Computed values

Ba<sub>4</sub>AgAuO<sub>4</sub>F<sub>2</sub> (C2/m, #12) was studied in r2SCAN, where its theoretical band gap E<sub>g</sub> equals 2.73 eV. Within HSE06, Ca<sub>6</sub>SnGeO<sub>2</sub> (Pmma, #51) (superlattice period 2 + 2) (remark: doubtful) is found to have a theoretical band gap E<sub>g</sub> of 0.47 eV. Within HSE06, zirconium tantalum carbide (ZrTaC<sub>2</sub>) (R-3m, #166) (superlattice period 1 + 1) is found to have a theoretical band gap E<sub>g</sub> of 0.00 eV. Mg<sub>3</sub>ZnS<sub>2</sub>Te<sub>2</sub> (Pmm2, #25) was studied in LDA, where its theoretical band gap E<sub>g</sub> equals 1.42 eV.